Compound, Space group, Theory, Formation enthalpy [eV per atom]
VFe₆Ge₆, "P6/mmm, hexagonal", GGA-PBE, -0.13